Task: estimate the r2SCAN molecular dynamics result for the recoil ejection of GeCl from the surface of Cl-covered Ge(111) with one Cl adsorbed on each first-layer Ge atom (single trajectory, recoil energy 5.81 eV, whole GeCl group kicked along the outward surface normal, 3 Ge–Ge bonds to the surface, group's Ge atom 2.16 Å below the topmost atom, 1.25 nm² cell, 0 K).
Answer: kinetic energy of the GeCl along the normal (at 181.24 fs) 0.97 eV, kinetic energy of the GeCl along the normal (at 221.42 fs) 0.77 eV and kinetic energy of the GeCl along the normal (at 261.61 fs) 0.64 eV